Simulation summary

We ran DFT-r2SCAN on Se₄TeZn₅ (space group I4̄) and found that its electronic part of the relative permittivity at the r²SCAN level is 6.72.